Calculated properties

[PET-OMat-S (machine-learned potential)] orthorhombic Ta₃VCo₂ [Fmm2, No. 42]: energy of formation = -0.18 eV per atom
[DFT (LDA)] hexagonal Laves phase Mn₂Co₃Ge [P6₃/mmc, No. 194] (remark: doubtful: it includes the strain energy of another functional's geometry): energy of formation = 0.18 eV per atom
[DFT-HSE06] orthorhombic ordered AlP₀.₆₂₅As₀.₃₇₅ [Amm2, No. 38]: energy of formation = -0.69 eV per atom
[DFT-r2SCAN] ZrMoGe4 [F222]: energy of formation = -0.25 eV per atom
[HSE06+D3(BJ)] Ca4Se3 [R-3m] (remark: doubtful: it includes the strain energy of another functional's geometry): energy of formation = -1.94 eV per atom
[DFT-PBEsol] FeMn [Pm-3m]: energy of formation = 0.09 eV per atom
[PET-OMat-S (machine-learned potential)] rhombohedral CsNaTlBi [R3m, No. 160]: energy of formation = -0.30 eV per atom
[DFT-r2SCAN] tetragonal VNbO₄ [P4̄m2, No. 115]: energy of formation = -2.75 eV per atom
[DFT-PBEsol] monoclinic Hf₂Ti₄PtSb [Pm, No. 6]: energy of formation = -0.51 eV per atom
[AM05] antifluorite K₂IrBr₆: energy of formation = -0.96 eV per atom
[SevenNet-l3i5 (machine-learned potential)] rhombohedral YFe₃ [R3̄m, No. 166]: energy of formation = -0.14 eV per atom
[rSCAN] rhombohedral Al₄BN₄P [R3m, No. 160] (remark: doubtful: it includes the strain energy of another functional's geometry): energy of formation = -0.93 eV per atom